Computed values

At the PBEsol on HSE06 geometries level, Ta on Hf's site next to Zr on Hf's site in HfO2 in Pca21 (charge -1, spin 1, about C1 symmetry, nucleus: Hf with 7 O at 2.05 to 2.22 Å, 3.46 Å from the atom with the most spin) (remark: hardly checked against measurements for such a metal; the electron may be partly the host's own; the isotropic part lacks core polarization) shows a ¹⁷⁷Hf isotropic hyperfine parameter a_iso of 11.3 MHz and an axial part (A∥ − A_iso)/2 of the ¹⁷⁷Hf hyperfine tensor of -0.39 MHz.